* 1 ML H(fcc)/Ru(0001), reaction Hf(MeCp)2Me(OMe) → C14H19HfO* + H* (by C-H scission; Hf(MeCp)2Me(OMe) = methoxo(methyl)bis(methylcyclopentadienyl)hafnium), 1.01 nm² of surface per supercell: optB88-vdW//r2SCAN+rVV10 (remark: r2SCAN+rVV10 missed its lab check on barriers) ETS relative to the separated reactants 0.70 eV
* a-Al2O3 with an OH site density of 7.2 sites/nm², reaction O-H* + WOCl4 → O-WOCl3* + HCl at a full inhibitor layer of aniline (bound by aniline + OH* → C6H6N* + H2O; 4.5 per nm²), less one molecule per cell,, 10 Pa gas pressure, 1.11 nm² cell: transition-state theory on rev-vdW-DF2//r2SCAN+rVV10 (remark: not checked against measurements; from a constrained structure, not a true saddle; one patch of a glass that a learned potential made; the slab has a lower form; the true top may be higher; with estimated vibrations) lg(r_net / s⁻¹) per site, competing pathways excluded, T = 250 °C -15.2, lg(r_net / s⁻¹) per site, competing pathways excluded, T = 400 °C -12.0, lg(r_net / s⁻¹) per site, competing pathways excluded, T = 550 °C -9.9
* TiN(111) + 1 ML O (next-layer N sites) + 1/3 ML H (on O), HfCl4 adsorbed on a full inhibitor layer of 3-hexyne (bound by hexyne + H* → C6H11*; 3.1 per nm²), less one molecule per cell,, 1.62 nm² of surface per supercell: r2SCAN+rVV10 shortest distance from the molecule's Hf to an inhibitor's H 3.14 Å, height of the precursor's Hf relative to the undisturbed layer's topmost non-H atom 1.1 Å, q_Bader of the adsorbed molecule 0.02 e
* amorphous HfO2 with 6.7 OH per nm², reaction Si3H8 → SiH2(SiH3)* + SiH3*, 1.19 nm² cell: r2SCAN+rVV10 (remark: one patch of a glass that a learned potential made; other bonds change too) r(Si–O) for the bond formed, product structure 1.64 Å, r(Si–Hf) for the bond formed, product structure 2.92 Å
* bare Cu(111), reaction AlHMe2 → AlHMe* + Me* (AlHMe2 = hydridodimethylaluminium) at a full inhibitor layer of aniline (bound by aniline → C6H6N* + ½ H2; 5.4 per nm²), 1.48 nm² cell: r2SCAN+rVV10 (remark: not checked against measurements; includes a rearrangement of the surface; other bonds change too; the inhibitors move aside, over an unknown barrier) ΔE_rxn (separated reactants → adsorbed products) -0.75 eV
* amorphous Si3N4 with 4.3 NH2 and 4.3 NH per nm², carrying the product of N-H* + Ru(EtCp)(NC4H4) → N-Ru(EtCp)* + pyrrole, H2 adsorbed, 1.16 nm² of surface per supercell: r2SCAN+rVV10 (remark: not checked against measurements; one patch of a glass that a learned potential made; the precursor's own reaction is doubtful; the slab has a lower form) E_ads of the molecule (negative = bound) -0.10 eV
* clean C54-TiSi2(001), H2O adsorbed on a full inhibitor layer of pyridine (bound by pyridine → C5H4N* + H*; 3.8 per nm²), 1.57 nm² of surface per supercell: r2SCAN+rVV10 (remark: the slab has a lower form) shift in the slab cell's dipole moment caused by adsorption (positive end towards vacuum counted as positive) 0.04 e Å, change in work function upon adsorption -0.05 eV, zero-point vibrational energy correction to E_ads 0.09 eV, ΔS_ads^harm at 250 °C, 1 bar -149 J/(mol K)
* clean (110) surface of tungsten, MoCl5 adsorbed on a full inhibitor layer of imidazole (bound by imidazole → C3H3N2* + ½ H2; 6.1 per nm²), less one molecule per cell,, 1.48 nm² of surface per supercell: optB88-vdW//r2SCAN+rVV10 (remark: not checked against measurements; the adsorbed precursor is ionized, so this holds only at about one per cell; the inhibitors move aside, over an unknown barrier) E_ads of the molecule (negative = bound) -3.61 eV
* adsorbate-free (010) face of NiSi (Miller indices referred to the Pnma cell with b shortest), reaction Mo(CO)6 → MoC5O5* + CO*, 10 Pa gas pressure, 1.13 nm² cell: transition-state theory on optB88-vdW//r2SCAN+rVV10 (remark: r2SCAN+rVV10 missed its lab check on sticking probabilities; the slab has a lower form) activation energy of the reaction from the adsorbed state, from the local Arrhenius slope at 250 °C 0.88 eV, log10 of the surface reaction rate constant relative to the adsorbed state, k in s⁻¹, T = 250 °C 6.4, log10 of the reverse rate constant in s⁻¹ at 250 °C -1.9, log10 of the forward rate per site in s⁻¹ at 250 °C, ignoring the reverse reaction 0.8
* uncovered cubic TaN(100) in a distorted form, reaction Hacac → C5H8O2* (in which its C bonds to the surface's N; Hacac = acetylacetone (enol)), 1.54 nm² of surface per supercell: RPBE//r2SCAN+rVV10 (remark: r2SCAN+rVV10 missed its lab check on barriers; a structure isn't fully relaxed; its electronic state is in doubt; the ideal slab's distortion is peculiar to this cell) ΔE‡ (from the adsorbed state) 1.44 eV, ETS relative to the separated reactants 0.29 eV
* Si0.5Ge0.5(100)-2×1 surface with one hydrogen atom bonded to each end of every dimer, reaction Ge-H* + PH2(tBu) → Ge-PH2* + isobutane (PH2(tBu) = (tert-butyl)phosphine), 1.22 nm² of surface per supercell: optB88-vdW//r2SCAN+rVV10 (remark: not checked against measurements; one random arrangement of the alloy) ΔE_rxn (separated reactants → adsorbed products) -1.11 eV, reaction energy from the separated reactants to the separated products -0.84 eV, desorption energy of the gaseous by-product 0.27 eV
* amorphous MoO3 with 4.1 OH per nm² (a model of molybdenum's native oxide), carrying the product of Ru(PhEt)(Et-chd) → Ru(PhEt)* + Et-chd, H2 adsorbed, 1.46 nm² of surface per supercell: rev-vdW-DF2//r2SCAN+rVV10 (remark: not checked against measurements; a structure isn't fully relaxed; includes a rearrangement of the surface; its electronic state is in doubt; one patch of a glass that a learned potential made; the precursor's own reaction is doubtful) E_ads of the molecule (negative = bound) -0.10 eV
* amorphous SiO2 after drying, with exposed, strained Si and a free OH coverage of 1.4 per nm², reaction [C6H5N]H* + Ru(EtCp)2 → [C6H5N]Ru(EtCp)* + EtCpH (Ru(EtCp)2 = bis(ethylcyclopentadienyl)ruthenium) at a full inhibitor layer of aniline (bound by aniline → C6H6N* + H*; 1.4 per nm²), less one molecule per cell,, 1.45 nm² of surface per supercell: r2SCAN+rVV10 (remark: one patch of a glass that a learned potential made; the slab has a lower form) Bader net atomic charge of the reacting N at the saddle point -1.60 e, Bader net atomic charge of the reacting H at the saddle point 0.35 e, Bader net atomic charge of the reacting Ru at the saddle point 0.75 e, Bader net atomic charge of the reacting C at the saddle point -0.17 e
* Ge(100)-(2×1) with H-Ge-Ge-H surface dimers (one H per dimer atom), reaction Ge-H* + MoOCl4 → Ge-(MoOCl4·H)*, 10 Pa gas pressure, 1.28 nm² cell: transition-state theory on r2SCAN+rVV10 (remark: this method missed its lab check on sticking probabilities; a higher saddle may lie on the way; an electron probably moves on adsorption; with estimated vibrations) log10 of the prefactor of the reaction from the adsorbed state in s⁻¹ at 250 °C 12.1, log10 of the surface reaction rate constant relative to the adsorbed state, k in s⁻¹, T = 250 °C 2.2
* clean (110) surface of molybdenum, reaction Mo(MeCp)(CO)2(NO) → O* + C8H7MoNO2* (Mo(MeCp)(CO)2(NO) = dicarbonyl(methylcyclopentadienyl)(nitrosyl)molybdenum) at a full inhibitor layer of aniline (bound by aniline → C6H6N* + ½ H2; 2.6 per nm²), 10 Pa gas pressure, 1.54 nm² cell: transition-state theory on r2SCAN+rVV10 (remark: not checked against measurements; a spectator ligand has slipped on or left its metal; other bonds change too; the inhibitors move aside, over an unknown barrier; the product can fall back, so it assumes a further step that takes 1 s; with estimated vibrations) lg(r_net / s⁻¹) per site, competing pathways excluded, T = 150 °C 1.3, lg(r_net / s⁻¹) per site, competing pathways excluded, T = 250 °C -1.0, lg(r_net / s⁻¹) per site, competing pathways excluded, T = 350 °C -3.7
* pristine NiAl(110), reaction Hf(OtBu)4 → Hf(OtBu)3* + OtBu* (Hf(OtBu)4 = tetrakis(tert-butoxo)hafnium), 10 Pa gas pressure, 0.92 nm² cell: transition-state theory on optB88-vdW//r2SCAN+rVV10 (remark: r2SCAN+rVV10 missed its lab check on sticking probabilities; crowded by its periodic images; the product can fall back, so it assumes a further step that takes 1 s; the saddle may be that of another motion; with estimated vibrations) lg(r_net / s⁻¹) per site, competing pathways excluded, T = 150 °C -13.9, lg(r_net / s⁻¹) per site, competing pathways excluded, T = 250 °C -12.4, lg(r_net / s⁻¹) per site, competing pathways excluded, T = 350 °C -13.7, lg(r_net / s⁻¹) per site, competing pathways excluded, T = 450 °C -14.7
* silicon (100)-(2×1) surface in which every dimer carries one NH2 group and one hydrogen atom (NH2 always on the same side of the row), reaction Si-H* + Ru(EtCp)2 → Si-Ru(EtCp)* + EtCpH (Ru(EtCp)2 = bis(ethylcyclopentadienyl)ruthenium) at a full inhibitor layer of butanethiol (bound by BuSH + NH2* → C4H9S* + NH3; 3.4 per nm²), 10 Pa gas pressure, 1.18 nm² cell: transition-state theory on HSE06-D3(BJ)//r2SCAN+rVV10 (remark: not checked against measurements; with estimated vibrations) activation energy of the reaction from the adsorbed state, from the local Arrhenius slope at 250 °C 2.65 eV, log10 of the surface reaction rate constant relative to the adsorbed state, k in s⁻¹, T = 250 °C -14.5, log10 of the reverse rate constant in s⁻¹ at 250 °C 10.4, log10 of the reactive sticking coefficient at 250 °C -27.1
* AlN(0001), with NH2 on three in four of the top Al atoms and NH3 on the rest, carrying the product of N-H* + MoCp2H2 → N-MoH2(C5H5)* + CpH, reaction MoH2(C5H5)* + H2 → MoH3* + CpH, 1.00 nm² of surface per supercell: optB88-vdW//r2SCAN+rVV10 (remark: not checked against measurements; the polar slab has an unscreened field; the precursor's own reaction is doubtful) ΔE_rxn (separated reactants → adsorbed products) -0.06 eV, reaction energy from the separated reactants to the separated products 2.46 eV, desorption energy of the gaseous by-product 2.52 eV
* bare TiC(100), reaction Ru(EtCp)2 → C14H17Ru* + H* (by C-H scission; Ru(EtCp)2 = bis(ethylcyclopentadienyl)ruthenium) at a full inhibitor layer of butanethiol (bound by BuSH → C4H9S* + H*; 2.5 per nm²), 1.21 nm² cell: r2SCAN+rVV10 (remark: an unconfirmed saddle) reacting C–H bond distance at the saddle point 1.28 Å, reacting H–Ti bond distance at the saddle point 3.10 Å, reacting C-C distance at the TS 1.52 Å
* Cu2O(100) with a bridging OH density of 5.6 nm⁻², as a model of the native oxide on Cu, reaction Ru(cymene)(chd) → C16H21Ru* + H* (by C-H scission, and then H2O leaves to the gas, taking the surface's OH with it; Ru(cymene)(chd) = (1,3-cyclohexadiene)(p-cymene)ruthenium), 1.43 nm² of surface per supercell: HSE06-D3(BJ)//r2SCAN+rVV10 (remark: not checked against measurements; the gaseous product is hardly bound there) ΔE_rxn (separated reactants → adsorbed products) 0.15 eV
* clean (111) surface of iridium, reaction Ru(tmm)(CO)3 → C7H5O3Ru* + H* (by C-H scission; Ru(tmm)(CO)3 = tricarbonyl(trimethylenemethane)ruthenium) at a full inhibitor layer of aniline (bound by aniline → aniline*; 1.3 per nm²), 10 Pa gas pressure, 1.59 nm² cell: transition-state theory on rev-vdW-DF2//r2SCAN+rVV10 (remark: not checked against measurements; other bonds change too; with estimated vibrations) lg(r_net / s⁻¹) per site, competing pathways excluded, T = 150 °C 4.2, lg(r_net / s⁻¹) per site, competing pathways excluded, T = 250 °C 4.2, lg(r_net / s⁻¹) per site, competing pathways excluded, T = 350 °C 4.1
* clean Mo(110) vs. amorphous SiO2 with 4.1 OH/nm², initial uptake of (2,4-dimethylpentadienyl)(ethylcyclopentadienyl)ruthenium with no inhibitor, precursor partial pressure 10 Pa: transition-state theory on optB88-vdW//r2SCAN+rVV10 (no better than guessing on published processes) (remark: r2SCAN+rVV10 missed its lab check on sticking probabilities; first steps on ideal surfaces, not a film's selectivity; one patch of a glass that a learned potential made; the limits are for a further step that takes 1 s or no time; the slab has a lower form; this approach missed its lab check on selectivity; uptake on Mo(110) may be too high; uptake on SiO2 is rough) lower limit of log10 of the uptake-rate ratio Mo(110)/SiO2 at 150 °C 0.0, upper limit of log10 of the uptake rate on Mo(110) over that on SiO2 at 150 °C 4.3